Simulation summary

r2SCAN on HSE06 geometries run on aluminium nitride, Sc at the Al position next to a N vacancy, charge -1, spin 1, about Cs symmetry, nucleus: N with 4 Al at 1.87 to 1.93 Å, 3.56 Å from the atom with the most spin, mean of 4 alike finished: ¹⁴N nuclear quadrupole coupling constant = -0.16 MHz, local spin population from Voronoi analysis = 0.058 electrons